[rev-vdW-DF2] NbMoS₄ [P6̄m2]: energy of formation = -1.2 eV/atom